{"formula": "(001)-oriented ZrMoGe surface", "sg": "Pnma, orthorhombic", "case": "slab thickness = 12.4 Å", "xc": "r²SCAN", "electronic density of states near the Fermi level (within about 0.2 eV) [states/eV per atom]": 0.577}